Simulation summary

[PBEsol] CrTi2HfN4 (Cmmm): longitudinal speed of sound in a polycrystal = 8.046 km/s, transverse speed of sound in a polycrystal = 4.736 km/s, elastic Debye temperature = 736.3 K
[r²SCAN] PdFe5B2 (Immm): longitudinal speed of sound in a polycrystal = 6.057 km/s, transverse speed of sound in a polycrystal = 3.129 km/s, elastic Debye temperature = 472.1 K
[r²SCAN] Al4B3P7 (Imm2): longitudinal speed of sound in a polycrystal = 9.143 km/s, transverse speed of sound in a polycrystal = 5.475 km/s, elastic Debye temperature = 710.2 K
[PET-OMat-S (machine-learned potential)] CuHf (Pm-3m): longitudinal speed of sound in a polycrystal = 3.700 km/s, transverse speed of sound in a polycrystal = 1.563 km/s, elastic Debye temperature = 205.0 K
[PBEsol] B5P2AsSb2 (Imm2): longitudinal speed of sound in a polycrystal = 7.533 km/s, transverse speed of sound in a polycrystal = 4.759 km/s, elastic Debye temperature = 641.8 K
[MACE-MPA-0 (machine-learned potential)] Ca2Ta2O7 (Fd-3m): longitudinal speed of sound in a polycrystal = 6.567 km/s, transverse speed of sound in a polycrystal = 3.880 km/s, elastic Debye temperature = 539.2 K
[PBEsol] Ru2MoAl7Co (Cm): longitudinal speed of sound in a polycrystal = 6.539 km/s, transverse speed of sound in a polycrystal = 3.430 km/s, elastic Debye temperature = 475.4 K
[r²SCAN] FeCoPtAu5 (Pmm2): longitudinal speed of sound in a polycrystal = 3.469 km/s, transverse speed of sound in a polycrystal = 1.306 km/s, elastic Debye temperature = 175.1 K
[rigid-ion Morse (force field)] Zn6TiO8 (Fm-3m): longitudinal speed of sound in a polycrystal = 6.548 km/s, transverse speed of sound in a polycrystal = 3.740 km/s, elastic Debye temperature = 576.4 K
[PET-OMat-S (machine-learned potential)] GeTe2 (Pa-3): longitudinal speed of sound in a polycrystal = 2.747 km/s, transverse speed of sound in a polycrystal = 1.258 km/s, elastic Debye temperature = 133.7 K
[PET-OMat-S (machine-learned potential)] NbCo3Te4 (P-43m): longitudinal speed of sound in a polycrystal = 2.652 km/s, transverse speed of sound in a polycrystal = 1.164 km/s, elastic Debye temperature = 136.7 K
[SG4] full-Heusler TiFe2Ge (Fm-3m): longitudinal speed of sound in a polycrystal = 7.152 km/s, transverse speed of sound in a polycrystal = 4.129 km/s, elastic Debye temperature = 601.5 K
[SevenNet-0 (machine-learned potential)] InAlO3 (Pm-3m): longitudinal speed of sound in a polycrystal = 6.746 km/s, transverse speed of sound in a polycrystal = 3.344 km/s, elastic Debye temperature = 514.4 K
[PET-MAD-S 1.6 (machine-learned potential)] Pd7Al (Fm-3m): longitudinal speed of sound in a polycrystal = 4.635 km/s, transverse speed of sound in a polycrystal = 2.096 km/s, elastic Debye temperature = 287.4 K
[PBEsol] Pd2Co3In2 (C2/m): longitudinal speed of sound in a polycrystal = 4.422 km/s, transverse speed of sound in a polycrystal = 1.904 km/s, elastic Debye temperature = 263.5 K
[PBEsol] Tl4CdHgS4 (P2/m): longitudinal speed of sound in a polycrystal = 1.964 km/s, transverse speed of sound in a polycrystal = 1.013 km/s, elastic Debye temperature = 113.2 K